{"compound": "Ti2PtAl3", "space_group": "Cmmm", "method": "DFT-HSE06", "density of states within about 0.2 eV of the Fermi level [states/eV per atom]": 0.347}
{"compound": "CoNiAs", "space_group": "P-62m", "method": "MACE-MPA-0 (machine-learned potential)", "volume [Å³ per atom]": 12.3}